Computed values

[HSE06 on r2SCAN geometries] amorphous InGaZnO4 with a low mass density of 5.53 g cm⁻³, O atom (bonded to 2 In and 1 Ga; 2.66 Å from the defect) at interstitial H (charge +1; as a hydroxyl; nearest metals In at 2.5 Å, Zn at 2.6 Å, Zn at 2.8 Å, Ga at 2.9 Å and Zn at 3.2 Å) (remark: such values missed their lab check; a learned potential made the glass): C_Q(¹⁷O) = 4.99 MHz